Computed values

At the HSE06-D3(BJ)//r²SCAN+rVV10 level, the reaction Zr* + F* + SiBr4(g) → ZrBr* + SiFBr3(g) at a top Zr atom (originally bonded to 6 F) on (-111) face of β-ZrF4 (simulation cell with a 1.80 nm² cross-section parallel to the surface) (remark: not checked against measurements) shows a reaction energy of ligand uptake of -0.24 eV. According to ωB97M-V//r²SCAN+rVV10, the reaction Zn(tfac)* + Htfac(g) → Zn(tfac)2* + H* (on O) (tfac = trifluoroacetylacetonate) at a top Zn atom (originally bonded to 3 O) on bare wurtzite ZnO(10-10) (1.34 nm² cell) (remark: not checked against measurements; a state may be metastable; crowded by its periodic images) has a reaction energy of ligand uptake of -1.83 eV. According to ωB97M-V//r²SCAN+rVV10, the reaction Zr(CH3)3* + F* + CH4(g) → Zr(CH3)4* + HF(g) at the added Zr atom (originally bonded to 6 F) on β-ZrF4(100) with one added ZrF4 unit (simulation cell with a 1.54 nm² cross-section parallel to the surface) (remark: not checked against measurements) has a reaction energy of ligand uptake of 2.88 eV. At the HSE06-D3(BJ)//r²SCAN+rVV10 level, the reaction Al(HCOO)2* + F* + HCOOH(g) → Al(HCOO)3* + HF(g) at a top Al atom (originally bonded to 5 F) on amorphous AlF3 (1.39 nm² cell) (remark: not checked against measurements; a state may be metastable; one site of one small amorphous model) shows a reaction energy of ligand uptake of -0.11 eV. At the HSE06-D3(BJ)//r²SCAN+rVV10 level, the reaction ZrH2* + F* + SiH4(g) → ZrH3* + SiH3F(g) at a top Zr atom (originally bonded to already come out onto the surface, 6.4 Å from its site, and has 6 F) on m-ZrO2(-111) fluorinated to 18.0 F per nm² (with surface reconstruction, 1.33 nm² surface cell) (remark: not checked against measurements; includes a rearrangement of the surface; the surface has many rebuilt forms, and lower ones may exist; the surface is metastable, as it has a lower form) shows a reaction energy of ligand uptake of 0.39 eV. According to HSE06-D3(BJ)//r²SCAN+rVV10, the reaction In* + CH3SH(g) → In(SCH3)* + H* (on O) at a top In atom (originally bonded to 5 O) on In2O3 (bixbyite), (111) surface, no adsorbates (simulation cell with a 1.78 nm² cross-section parallel to the surface) (remark: not checked against measurements; a state may be metastable) has a reaction energy of ligand uptake of -1.20 eV. At the HSE06-D3(BJ)//r²SCAN+rVV10 level, the reaction AlCl3* + NH3(g) → AlCl3(NH3)* at a top Al atom (originally bonded to 3 O) on clean α-Al2O3(0001) surface (simulation cell with a 1.37 nm² cross-section parallel to the surface) (remark: not checked against measurements; a state may be metastable) shows a reaction energy of ligand uptake of 1.02 eV. According to ωB97M-V//r²SCAN+rVV10, the reaction La(NMe2)* + F* + HNMe2(g) → La(NMe2)2* + HF(g) at a top La atom (originally bonded to 9 F) on LaF3(0001) slab (simulation cell with a 1.33 nm² cross-section parallel to the surface) (remark: not checked against measurements; a state may be metastable) has a reaction energy of ligand uptake of 1.75 eV. At the RPBE//r²SCAN+rVV10 level, the reaction Sc* + F* + SiCl4(g) → ScCl* + SiFCl3(g) at a top Sc atom (originally bonded to 5 F) on ScF3(100) surface at its five-coordinated site (simulation cell with a 1.62 nm² cross-section parallel to the surface) (remark: not checked against measurements) shows a reaction energy of ligand uptake of -0.14 eV. At the HSE06-D3(BJ)//r²SCAN+rVV10 level, the reaction Hf(acac)3* + Hacac(g) → Hf(acac)4* + H* (on O) at a top Hf atom (originally bonded to 5 O) on bare amorphous HfO2 (1.19 nm² cell) (remark: not checked against measurements; a state may be metastable; crowded by its periodic images; one patch of a glass that a learned potential made) shows a reaction energy of ligand uptake of -0.68 eV. At the rev-vdW-DF2//r²SCAN+rVV10 level, the reaction Ga* + F* + CH4(g) → Ga(CH3)* + HF(g) at the added Ga atom (originally bonded to 6 F) on GaF3(01-12) plus one GaF3 unit (simulation cell with a 2.01 nm² cross-section parallel to the surface) (remark: not checked against measurements) shows a reaction energy of ligand uptake of 0.36 eV. At the rev-vdW-DF2//r²SCAN+rVV10 level, the reaction Sn(acac)3* + F* + Sn(acac)2(g) → Sn(acac)4* + SnF(acac)(g) at a top Sn atom (originally bonded to 5 O and 1 F) on fluorinated rutile SnO2(110) (9.3 F/nm²) (simulation cell with a 1.29 nm² cross-section parallel to the surface) (remark: not checked against measurements; a state may be metastable; crowded by its periodic images; sensitive to the slab's thickness) shows a reaction energy of ligand uptake of 0.69 eV.